DFT results

Q: What does GGA-PBEsol give for LiNbO3-type zinc metastannate in R3c (uniaxial strain ∥ [0001]: +1.5%)?
A: The strain-induced change in total energy is 1.460 meV per atom and the uniaxial stress σ (positive in tension) is 2.784 GPa.

Task: estimate the PBEsol on HSE06 bands + spin-orbit coupling result for Mg2ZnO3 in I4/mmm (-0.8% uniaxial strain along [001]).
Answer: isotropically averaged electron mobility μe at 300 K 265.6 cm2/V·s, electron mobility along the stress direction at 300 K 260.8 cm2/V·s and average electron mobility perpendicular to the stress at 300 K 267.9 cm2/V·s

Task: estimate the GGA-PBEsol result for LaRhGe3 in Fmm2.
Answer: DOS within ~0.4 eV of EF 0.325 states/eV per atom

Q: What does HSE give for GePtO4 in I41md?
A: The lattice parameter along the a axis is 6.321 angstrom, the c-axis length is 6.010 angstrom, the calculated density is 9.175 g/cm^3 and the mean nearest-neighbor separation is 1.890 angstrom.

Q: What does GGA-PBEsol give for Ta2MoIr in Fm-3m (remark: without LO-TO splitting)?
A: The ω_max(Γ) is 228 cm^-1.

Task: estimate the r²SCAN result for MgScIrNi in F-43m (on the lattice of MgScIrRh).
Answer: DOS within ~0.2 eV of EF 0.330 states/eV per atom, Fermi velocity averaged over the Fermi surface 4.855 10⁵ m/s, degree of spin polarisation around EF 7.39 % and largest single-site spin moment (m_max) 0.378 μB

Task: estimate the GGA-PBEsol result for WRuRhPt intermetallic in Pmmm.
Answer: V/N 14.2 A^3/atom

Q: What does GGA-PBEsol give for the calcium lanthanum bismuth oxide Ca2LaBiO6 in R-3?
A: The B0 is 111 GPa.